Crystal & Symmetry & Method & Mean atomic volume [Å3/atom] \\
\hline
monoclinic SrMoO3 & P21/m & r2SCAN+U & 12.8 \\